{"compound": "CaAg2TeS4", "space_group": "Imma", "method": "r2SCAN", "Drude plasma frequency [eV]": 0.63, "root-mean-square Fermi velocity [×10⁵ m/s]": 2.60, "resistivity–mean free path product (ρλ) [×10⁻¹⁶ Ω m²]": 375, "minimum plasma frequency [eV]": 0.47, "ωp,max [eV]": 0.72, "figure of merit ρλ along the optimal transport axis [×10⁻¹⁶ Ω m²]": 281}
{"compound": "Ag4CuSe8Te3", "space_group": "C2/m, No. 12", "method": "r2SCAN", "Drude plasma frequency [eV]": 2.81, "root-mean-square Fermi velocity [×10⁵ m/s]": 3.72, "resistivity–mean free path product (ρλ) [×10⁻¹⁶ Ω m²]": 26.2, "minimum plasma frequency [eV]": 2.38, "ωp,max [eV]": 3.25, "figure of merit ρλ along the optimal transport axis [×10⁻¹⁶ Ω m²]": 22.0}
{"compound": "Al9S16Zn3", "space_group": "R3m, No. 160", "method": "r2SCAN", "Drude plasma frequency [eV]": 2.16, "root-mean-square Fermi velocity [×10⁵ m/s]": 5.40, "resistivity–mean free path product (ρλ) [×10⁻¹⁶ Ω m²]": 57.9, "minimum plasma frequency [eV]": 1.75, "ωp,max [eV]": 2.34, "figure of merit ρλ along the optimal transport axis [×10⁻¹⁶ Ω m²]": 49.5}
{"compound": "FeCo3", "space_group": "P-1", "method": "r2SCAN", "Drude plasma frequency [eV]": 7.37, "root-mean-square Fermi velocity [×10⁵ m/s]": 5.59, "resistivity–mean free path product (ρλ) [×10⁻¹⁶ Ω m²]": 6.77, "minimum plasma frequency [eV]": 7.29, "ωp,max [eV]": 7.50, "figure of merit ρλ along the optimal transport axis [×10⁻¹⁶ Ω m²]": 6.10}